Crystal, System, Theory, Remark, "Adsorption energy before reaction, E(adsorbed) − E(separated) [eV]", "Reaction energy ΔE, separated reactants → separated products [eV]", "Reaction energy from separated reactants to separated products, best site found [eV]", Energy change from separated reactants to products still adsorbed on the surface [eV], Desorption energy of the gaseous product [eV]
α-cristobalite SiO2(101) with 4.9 single silanols per nm², "reaction O-Mn(iPr-amd)* + HCOOH → O-Mn(O2CH)* + HiPr-amd (co-reactant's ligand exchange; following O-H* + Mn(iPr-amd)2 → O-Mn(iPr-amd)* + HiPr-amd; the grafted Mn is bonded to one O and one OH of the surface; iPr-amd = N,N'-diisopropylacetamidinato), 1.63 nm² cell", RPBE//r2SCAN+rVV10, not checked against measurements, -0.12, -0.75, -0.65, -1.05, 0.31